DFT results

formula & space group & functional & result & measured \\
\hline
cubic O$_2$Ta & Fm$\bar{3}$m, No. 225 & DFT-r2SCAN & mass per unit volume 11.44 g/cm³; decomposition energy ΔE$_d$ (compound minus competing phases) 297 meV per atom; cohesive energy of the solid 7.14 eV atom⁻¹; density of states at the Fermi energy 0.47 per eV per atom & O2Ta (phase not stated): density 10 g/cm³ (tetragonal) \\
orthorhombic NiO$_4$Sr$_3$ & Pnma, No. 62 & r²SCAN+rVV10 & mass per unit volume 5.42 g/cm³; decomposition energy ΔE$_d$ (compound minus competing phases) 111 meV per atom; cohesive energy of the solid 5.26 eV atom⁻¹ & - \\
monoclinic In$_6$Se$_7$ & P2$_1$/m, No. 11 & r²SCAN+rVV10 & mass per unit volume 6.16 g/cm³; decomposition energy ΔE$_d$ (compound minus competing phases) 16 meV per atom; cohesive energy of the solid 3.32 eV atom⁻¹ & - \\
cubic ordered Cs$_{0.875}$Li$_{0.125}$Pb & Pa$\bar{3}$, No. 205 & r²SCAN+rVV10 & mass per unit volume 5.66 g/cm³; decomposition energy ΔE$_d$ (compound minus competing phases) 11 meV per atom; cohesive energy of the solid 2.39 eV atom⁻¹ & - \\
tetragonal AsIrLa & I4$_1$md, No. 109 & DFT-r2SCAN & mass per unit volume 10.14 g/cm³; decomposition energy ΔE$_d$ (compound minus competing phases) 52 meV per atom; cohesive energy of the solid 5.80 eV atom⁻¹; density of states at the Fermi energy 0.52 per eV per atom & - \\
tetragonal Fe$_{16}$Ga$_7$Hf$_6$ & I4/mmm, No. 139 & DFT-r2SCAN & mass per unit volume 9.78 g/cm³; decomposition energy ΔE$_d$ (compound minus competing phases) 85 meV per atom; cohesive energy of the solid 4.77 eV atom⁻¹; density of states at the Fermi energy 0.75 per eV per atom & - \\
L10 PdZn & - & DFT-r2SCAN & mass per unit volume 10.25 g/cm³; cohesive energy of the solid 3.38 eV atom⁻¹; density of states at the Fermi energy 0.204 per eV per atom & - \\
tetragonal B$_2$CPt$_2$Y & I4/mmm, No. 139 & DFT-r2SCAN & mass per unit volume 11.05 g/cm³; decomposition energy ΔE$_d$ (compound minus competing phases) 62 meV per atom; cohesive energy of the solid 6.61 eV atom⁻¹; density of states at the Fermi energy 0.37 per eV per atom & - \\
hexagonal HgO$_{18}$W$_6$ & P6, No. 168 & DFT-r2SCAN & mass per unit volume 7.67 g/cm³; decomposition energy ΔE$_d$ (compound minus competing phases) 18 meV per atom; cohesive energy of the solid 6.18 eV atom⁻¹ & - \\
trigonal BiF$_3$H$_8$N$_2$Te & P3m1, No. 156 & optB86b-vdW & mass per unit volume 3.64 g/cm³; decomposition energy ΔE$_d$ (compound minus competing phases) 39 meV per atom & - \\
cubic InSn$_3$ & Pm$\bar{3}$m, No. 221 & r²SCAN+rVV10 & mass per unit volume 7.35 g/cm³; decomposition energy ΔE$_d$ (compound minus competing phases) 139 meV per atom; cohesive energy of the solid 3.12 eV atom⁻¹; density of states at the Fermi energy 0.65 per eV per atom & - \\
Al15Si3P11 & Pmm2 & DFT-r2SCAN & mass per unit volume 2.30 g/cm³; decomposition energy ΔE$_d$ (compound minus competing phases) 73 meV per atom; cohesive energy of the solid 4.12 eV atom⁻¹; density of states at the Fermi energy 0.10 per eV per atom & - \\
monoclinic ordered W$_{0.125}$Mo$_{0.875}$O$_3$ & Cm, No. 8 & r²SCAN+U & mass per unit volume 4.81 g/cm³; decomposition energy ΔE$_d$ (compound minus competing phases) 4 meV per atom & - \\
orthorhombic GaLi$_2$ & Cmcm, No. 63 & DFT-r2SCAN & mass per unit volume 3.00 g/cm³; decomposition energy ΔE$_d$ (compound minus competing phases) 20 meV per atom; cohesive energy of the solid 2.30 eV atom⁻¹; density of states at the Fermi energy 0.22 per eV per atom & - \\
monoclinic As$_4$Cu$_6$S$_9$ & P2$_1$, No. 4 & r²SCAN+rVV10 & mass per unit volume 4.53 g/cm³; decomposition energy ΔE$_d$ (compound minus competing phases) 36 meV per atom; cohesive energy of the solid 3.67 eV atom⁻¹ & As4Cu6S9 (sinnerite, P1): density 4.46 g/cm³ (synthetic, calculated from cell, X-ray cell) \\
Mg3Ti3O2N4 & P-3m1 & DFT-r2SCAN & mass per unit volume 4.43 g/cm³; decomposition energy ΔE$_d$ (compound minus competing phases) 9 meV per atom; cohesive energy of the solid 5.83 eV atom⁻¹; density of states at the Fermi energy 0.21 per eV per atom & - \\
monoclinic Fe$_3$MnO$_{16}$P$_4$ & Pc, No. 7 & r²SCAN+U & mass per unit volume 3.63 g/cm³; decomposition energy ΔE$_d$ (compound minus competing phases) 7 meV per atom & - \\
tetragonal O$_5$Sn$_3$Ti & P4mm, No. 99 & DFT-r2SCAN & mass per unit volume 5.93 g/cm³; decomposition energy ΔE$_d$ (compound minus competing phases) 68 meV per atom; cohesive energy of the solid 5.16 eV atom⁻¹ & - \\
monoclinic BiScSe$_3$ & P2$_1$/m, No. 11 & r²SCAN+rVV10 & mass per unit volume 5.95 g/cm³; decomposition energy ΔE$_d$ (compound minus competing phases) 35 meV per atom; cohesive energy of the solid 4.15 eV atom⁻¹ & - \\
trigonal AlCoCu$_2$O$_4$ & P$\bar{3}$m1, No. 164 & DFT-r2SCAN & mass per unit volume 5.85 g/cm³; decomposition energy ΔE$_d$ (compound minus competing phases) -1 meV per atom; cohesive energy of the solid 5.12 eV atom⁻¹ & - \\
tetragonal Au$_3$MgPd$_4$ & I4/mmm, No. 139 & DFT-r2SCAN & mass per unit volume 13.49 g/cm³; decomposition energy ΔE$_d$ (compound minus competing phases) 11 meV per atom; cohesive energy of the solid 3.87 eV atom⁻¹; density of states at the Fermi energy 0.38 per eV per atom & - \\
tetragonal HgOs$_5$Ti$_6$ & P4/mmm, No. 123 & DFT-r2SCAN & mass per unit volume 13.05 g/cm³; decomposition energy ΔE$_d$ (compound minus competing phases) 29 meV per atom; cohesive energy of the solid 6.43 eV atom⁻¹; density of states at the Fermi energy 0.39 per eV per atom & - \\
triclinic K$_3$LiMgP$_{14}$ & P1, No. 1 & LAK & mass per unit volume 1.87 g/cm³; decomposition energy ΔE$_d$ (compound minus competing phases) 45 meV per atom & - \\
orthorhombic CaGa$_4$Ir & Pmma, No. 51 & DFT-r2SCAN & mass per unit volume 7.73 g/cm³; decomposition energy ΔE$_d$ (compound minus competing phases) 42 meV per atom; cohesive energy of the solid 3.98 eV atom⁻¹; density of states at the Fermi energy 0.21 per eV per atom & - \\
LiAu2Tl & Pmma & DFT-r2SCAN & mass per unit volume 11.45 g/cm³; decomposition energy ΔE$_d$ (compound minus competing phases) 94 meV per atom; cohesive energy of the solid 2.85 eV atom⁻¹; density of states at the Fermi energy 0.30 per eV per atom & - \\
cubic O$_7$Sm$_2$Zr$_2$ & Fd$\bar{3}$m, No. 227 & DFT-r2SCAN & mass per unit volume 6.60 g/cm³ & density 6490 kg/m³, or 6.49 g/cm³ \\
rhombohedral As$_2$Mg$_9$MnO$_{16}$ & R$\bar{3}$m, No. 166 & r²SCAN+U+rVV10 & mass per unit volume 3.98 g/cm³; decomposition energy ΔE$_d$ (compound minus competing phases) -18 meV per atom & - \\
tetragonal BeNiO$_2$ & P4$_2$/mmc, No. 131 & DFT-r2SCAN & mass per unit volume 5.03 g/cm³; decomposition energy ΔE$_d$ (compound minus competing phases) 97 meV per atom; cohesive energy of the solid 5.51 eV atom⁻¹ & - \\
tetragonal CaO$_2$ & P4$_2$/mnm, No. 136 & DFT-r2SCAN & mass per unit volume 3.09 g/cm³; cohesive energy of the solid 4.61 eV atom⁻¹ & CaO2 (I4/mmm): density 3.23 g/cm³ \\
tetragonal GeSbTa & P4/nmm, No. 129 & r²SCAN+rVV10 & mass per unit volume 11.01 g/cm³; decomposition energy ΔE$_d$ (compound minus competing phases) -4 meV per atom; cohesive energy of the solid 5.31 eV atom⁻¹; density of states at the Fermi energy 0.28 per eV per atom & - \\
tetragonal Co$_4$FeGaMnSi & P4/mmm, No. 123 & DFT-r2SCAN & mass per unit volume 8.30 g/cm³; decomposition energy ΔE$_d$ (compound minus competing phases) 10 meV per atom; cohesive energy of the solid 4.63 eV atom⁻¹; density of states at the Fermi energy 0.26 per eV per atom & - \\
cubic K$_2$Ni$_2$O$_3$ & I2$_1$3, No. 199 & r²SCAN+U & mass per unit volume 2.98 g/cm³; decomposition energy ΔE$_d$ (compound minus competing phases) 159 meV per atom & - \\